Q: What does N12 give for a substitutional La impurity at the Ba site (La_{Ba}) in Ba₄Fe₃O₁₂Pb in Im3̄m (1 out of 8)?
A: The density of states N(E) averaged over approximately EF ± 0.4 eV is 0.373 states/eV per atom, the M_tot per cell is 21.92 μ_B and the max. atomic spin moment ms is 2.878 μ_B.

Task: estimate the DD-RSH-CAM result for a substitutional Si impurity at the P site (Si_{P}) in CsO₈P₂Ta in C2/m (1 out of 6) (remark: doubtful).
Answer: computed largest energy gap near the Fermi level 6.095 eV

Task: estimate the PET-OMat-S (machine-learned potential) result for In₄LaRu in Pmma.
Answer: cell volume per atom 24 Å^3/atom

Q: What does HSE06 hybrid DFT give for Cu₄PdPt₅(1 1 0) surface in P4/mmm (5.8 Å thick)?
A: The computed Eg is 0.0 eV.

Q: What does PET-OMat-S+D3(BJ) (machine-learned potential) give for Ga₂SSe₂ in Cm?
A: The cell volume per atom is 23 Å^3/atom.

Q: What does r2SCAN meta-GGA give for a substitutional Zn impurity at the In site (Zn_{In}) (site 1 of 8) in As₃In₈P₂Sb₃ in Cm (1 out of 24)?
A: The a is 7.572 angstrom, the b-axis length is 4.372 angstrom, the length of lattice vector c is 28.99 angstrom, the average nearest-neighbor distance at the 4-coordinate dopant site is 2.563 angstrom and the change in cell volume per atom is -1.188 %.

Q: What does DFT (PBEsol) give for Ga6AlSb7 in P1?
A: The a is 4.331 angstrom, the b-axis length is 9.651 angstrom and the length of lattice vector c is 10.59 angstrom.

Task: estimate the GAM result for the (100) surface of CaB2C2 in I4/mcm (5.3 Å film).
Answer: E_surf 1.9 J/m²

Q: What does PET-OMAD-S (machine-learned potential) give for the (010) surface of Ca2CuGe2 in C2/m (8.6 Å film)?
A: The E_surf is 1.0 J/m².

Q: What does MS-B86bl give for K2Hf2Br5Cl in Amm2?
A: The density of states N(E) averaged over approximately EF ± 0.4 eV is 0.357 states/eV per atom.

Task: estimate the r2SCAN meta-GGA result for a substitutional Sn impurity at the In site (Sn_{In}) in In₃Sc₁₀Te₃ in P6̄2m (1 out of 6).
Answer: a 8.448 angstrom, length of lattice vector c 5.993 angstrom, average nearest-neighbor distance at the 11-coordinate dopant site 3.141 angstrom and change in cell volume per atom -0.107 %

Task: estimate the MS-PBEl result for a substitutional Ta impurity at the K site (Ta_{K}) in rhombohedral potassium niobium oxide in R3m (1 out of 7) (remark: doubtful).
Answer: M_tot per cell 1.964 μ_B